Al4Si2C5 in R-3m
functional: r2SCAN
net moment: 0.0 μB/atom

Cd3Zn2Cl10 in R-3m
functional: r2SCAN+rVV10
net moment: 0.0 μB/atom

Sr3H4(BH4)2 in C2/m
functional: r2SCAN
net moment: 0.0 μB/atom

Nd3Lu4Mg13 in P4/mmm
functional: r2SCAN
remark: 4f moments left out
net moment: 0.0 μB/atom

Ca3Au in Pnma
functional: PBE
net moment: 0.0 μB/atom

Rb2ThF6 in P-62m
functional: r2SCAN
net moment: 0.0 μB/atom

LiHfGe in P4/nmm
functional: PBE
net moment: 0.0 μB/atom

Pb7ZnI16 in C2/m
functional: rev-vdW-DF2
net moment: 0.0 μB/atom